Q: What does AM05 give for diindium trioxide(0001) (P3₁21) (7.4 Å thin film)?
A: The EA is 5.9 eV.
Measurements on In2O3 (Ia-3) find an electron affinity of 4.5 eV.

Q: What does r2SCAN meta-GGA give for In₄AlPAs₄(112̄0) (R3m) (8.6 Å thin film)?
A: The EA is 4.0 eV.